compound, space group, system, method, result
C49 HfSi2, Cmcm, -, DFT (PBEsol), density of electronic states g(E) within roughly 0.2 eV on either side of the Fermi level 0.242 states/eV per atom
YCoGa5, P4/mmm, "Zr substituting for Y, 1 in 4", PET-OMat-S (machine-learned potential), energy of substitution 0.13 eV